DFT results

Within r2SCAN+rVV10, La₁₂Sn₅Se₂₈(011) surface (space group P1) is found to have a surface energy of 0.68 J/m2. The (110) surface of BaGaN (space group P4/nmm) was studied in r2SCAN, where its surface energy equals 0.35 J/m2. Within r2SCAN, Ti₂VO₄(311) surface (space group Fdd2) is found to have a surface energy of 1.46 J/m2. Within r2SCAN, V₂WOs(210) surface (space group Fm3̄m) is found to have a surface energy of 3.68 J/m2.